First-principles data

ordered TaWS₃.₅Se₀.₅ (Cm), point defect As_S (site 7 of 7), 1 of 21 replaced | HSE12s | DOS within ~0.4 eV of EF: 0.245 states/eV per atom